Simulation summary

## Hf2Ge (I4/mcm), Bi substituting for Hf, on 1 of 16 sublattice sites
r²SCAN results
ΔE_sub: 2.72 eV

## BAs, film with its surfaces parallel to the (110) planes, ~12 Å thick
WC results
E_vac − E_CBM: 5.02 eV

## PdNi5 (P-62m), (10-10) surface, 3.8 Å film
PBEsol results
total magnetic moment per atom: 0.67 μB/atom

## ScSbO4 (P21/c), (001) surface, 10.5 Å film
SCAN+rVV10 results
IP: 7.14 eV

## BeHgS2 (Pmn21), (010) surface, 7.6 Å film
PBEsol results
surface energy: 0.33 J m⁻²

## ordered ScZrFeSi0.5Ge1.5 (Cm)
r2SCAN+rVV10 results
V/N: 16.4 Å³ per atom

## BaMgGa3 (I-4m2)
PBEsol results
remark: without LO-TO splitting
highest Γ-point phonon frequency: 233 cm^-1

## PdCu3 (P63/mmc), neutral Cu vacancy, 24-atom cell
r2SCAN+rVV10 results
remark: doubtful
mean density of states in a window of roughly ±0.4 eV centred on EF: 0.335 states/eV per atom

## IrPt6Pd (P4/mmm)
GAM results
mean density of states in a window of roughly ±0.4 eV centred on EF: 1.554 states/eV per atom

## BaCuGe3 (I4mm), (100) slab, 4.5 Å thick
r2SCAN+SOC results
WF: 3.63 eV

## MgAl2O4 spinel (Fd-3m)
DSH results
computed maximum bandgap in the neighbourhood of the Fermi energy: 9.206 eV
computed ε(lowest unoccupied) − ε(highest occupied): 9.206 eV

## ordered MgGa4.5Al0.5 (P4/mmm)
r²SCAN results
mean density of states in a window of roughly ±0.4 eV centred on EF: 0.357 states/eV per atom

## ordered Ta0.5Nb0.5W0.5Mo0.5 (F-43m), (110) slab, 4.5 Å thick
PBEsol results
surface energy: 3.01 J m⁻²

## ordered In0.25Ga0.75P0.25Sb0.75 (P1), (010) slab, 6.4 Å thick
HSE06 results
computed E_gap: 0.62 eV

## Zr4GeC2As (P-6m2)
HSE06 results
mean density of states in a window of roughly ±0.2 eV centred on EF: 0.303 states/eV per atom

## HfRh2Al5 (I4/mmm), (100) slab, 10.1 Å thick
HSE06 results
remark: doubtful: it includes the strain energy of another functional's geometry
surface energy: 2.03 J m⁻²

## Y6SbTe3S2 (C2/m), neutral Y vacancy defect (site 1 of 2), calculated in a cell of 36 atoms
PBEsol results
mean density of states in a window of roughly ±0.4 eV centred on EF: 0.387 states/eV per atom

## Y8PtSe3S4 (R-3m), neutral Se vacancy defect, pure-element reservoirs, 32-atom supercell
r2SCAN+SOC results
remark: doubtful: it includes the strain energy of another functional's geometry
defect formation enthalpy ΔHf: 4.38 eV

## LaTiSb2 (P4/nmm), (100) slab, 12.7 Å thick
HSEsol results
WF: 3.79 eV

## Zr2Fe3Si (P63/mmc)
PBEsol results
total magnetic moment per atom: 0.64 μB/atom

## Zr4Sn2CN (P-3m1), neutral Zr vacancy defect (next to 3 N), pure-element reservoirs, 32-atom supercell
PET-OMAD-S (machine-learned potential) results
defect formation enthalpy ΔHf: 2.80 eV

## Ca2GaGeAs (P21/m)
HSE06 results
computed E_gap: 0.28 eV

## Cs2LuAgCl6 (Fm-3m), neutral Cs antisite on the Ag site, calculated in a cell of 40 atoms
HSE06 results
computed maximum bandgap in the neighbourhood of the Fermi energy: 5.247 eV
computed ε(lowest unoccupied) − ε(highest occupied): 5.247 eV

## Bi3TeS2 (P-3m1), Se substituting for S (6-fold site), on 1 of 12 sublattice sites
r2SCAN+D3(BJ) results
remark: doubtful
c-axis length: 23.65 angstrom

## infinite-layer SrCuO2 (P4/mmm), Mg substituting for Sr, 1 in 8
PBEsol results
mean density of states in a window of roughly ±0.4 eV centred on EF: 0.216 states/eV per atom

## Rh3Ge2 (P-3m1), neutral Rh vacancy defect (12-fold site), calculated in a cell of 30 atoms
r²SCAN results
average outward movement of the atoms coordinating the defect site: -0.027 angstrom
max. displacement of host atoms: 0.077 angstrom

## Hg2Zn3Se4Te (R3m), (010) surface, 6.3 Å film
PBEsol results
surface energy: 0.29 J m⁻²

## In5GaP3As3 (Cm), neutral In vacancy defect (site 4 of 5), pure-element reservoirs, 36-atom supercell
WC results
remark: doubtful: it includes the strain energy of another functional's geometry
defect formation enthalpy ΔHf: 3.92 eV

## AgZnPS2O2 (C2)
LDA results
remark: doubtful: it includes the strain energy of another functional's geometry
mixing enthalpy with respect to I-4 AgZnPO4 and I-4 AgZnPS4: 13.43 meV/atom

## WSnS4, Al substituting for Sn in a sheet, on 1 of 6 sublattice sites
HSE06 results
remark: doubtful: the cells may differ in a second way, such as a distortion that only some of them made, so their differences needn't come from the stated change
ΔE_sub: -1.84 eV

## YScInAl (F-43m)
PBEsol results
min. optical phonon freq. at Γ (imag. as negative): 153.6 cm^-1

## Pt8Al (I4/mmm)
PBEsol results
elastic tensor component C33: 345.9 GPa
elastic tensor component C44: 110.4 GPa
polycrystalline Poisson's ratio ν (Hill average): 0.357
longitudinal acoustic velocity (polycrystalline average): 4.428 km/s
isotropic aggregate VS: 2.086 km/s
θD from the mean sound velocity: 284.6 K